First-principles data

compound	case	functional	remark	result
α-quartz silica	niobium substituting for silicon (Nb<sub>Si</sub>), charge -1, spin 1, about C2 symmetry, nucleus: O with 2 Si at 1.61 to 1.62 Å, 3.53 Å from the atom with the most spin, mean of 2 alike	HSE06 hybrid DFT	-	isotropic ¹⁷O hyperfine coupling a -0.57 MHz; axial ¹⁷O hyperfine coupling b (A∥ = a + 2b) -0.24 MHz; quadrupole coupling eQVzz/h of ¹⁷O -5.56 MHz; field-gradient asymmetry η 0.19; net spin on the atom (in its Voronoi cell) 0.003 electrons
ferroelectric orthorhombic hafnium oxide	carbon substituting for oxygen (C<sub>O</sub>), charge +1, spin 1/2, on the O site with 4 Hf at a mean 2.18 Å, about C1 symmetry, nucleus: O with 1 C at 1.44 Å and 4 Hf at 2.13 to 2.74 Å, 1.44 Å from the atom with the most spin	PBEsol on HSE06 geometries	the electron may be partly the host's own	isotropic ¹⁷O hyperfine coupling a -5.04 MHz; axial ¹⁷O hyperfine coupling b (A∥ = a + 2b) -17.9 MHz; quadrupole coupling eQVzz/h of ¹⁷O -7.38 MHz; net spin on the atom (in its Voronoi cell) 0.107 electrons